First-principles data

1. cubic HfCu3S4 (P-43m): GGA-PBEsol compression modulus 37 GPa
2. orthorhombic BaTiMnSb2O (Pmmm): GGA-PBEsol compression modulus 68 GPa
3. Cu4TiSe4 (I-42m): PET-OMat-S (machine-learned potential) compression modulus 59 GPa
4. tetragonal RbSrH2F (P4/mmm): DFT-LDA compression modulus 31 GPa
5. cubic ordered ZnTe0.25Se0.75 (P-43m): Stillinger-Weber (force field) compression modulus 72 GPa
6. NaLiSc2Te4 (I-4): GGA-PBEsol compression modulus 22 GPa
7. LaPd4In2 (I4/mmm): PET-MAD-S 1.6 (machine-learned potential) compression modulus 107 GPa
8. tetragonal BeHgS2 (P-4m2): GGA-PBEsol compression modulus 77 GPa
9. SnSi11 (P-4m2): PET-OMat-S (machine-learned potential) compression modulus 81 GPa
10. ScAlTa2O8 (P2/m): GGA-PBEsol compression modulus 214 GPa
11. trigonal YAlN2 (P3m1): GGA-PBEsol compression modulus 138 GPa
12. monoclinic Y4Zr3TaAs4 (C2/m): PET-OMat-S (machine-learned potential) compression modulus 94 GPa